First-principles data

* IrNiSi<sub>2</sub> (#31), (1 0 0) slab, 3.5-Å-thick slab: r2SCAN vacuum work function 4.6 eV
* NiAg (#166), (10-10) slab, 6.2-Å-thick slab: PBEsol vacuum work function 4.8 eV